r2SCAN+U predicts that sodium chromite (NaCrO2) (P63/mmc, no. 194) has a volume per atom of 10 A^3/atom.